| formula | symmetry | system | functional | remark | result |
|---|---|---|---|---|---|
| InSb3Se6 | - | sheet | HSE06@PBE | doubtful | electron affinity 4.42 eV |
| GaAlO3 | R3c, no. 161 | uniaxially strained by -1.5% along [0001] | DFT (PBEsol) | - | average transverse strain 0.318 % |
| Sc2AlN3 | I-4m2, no. 119 | - | DFT (LDA) | - | ΔEf -1.85 eV per atom |
| ZrSnSe4 | P2/m, no. 10 | - | DFT (LDA) | - | V/N 24.2 Å³ per atom |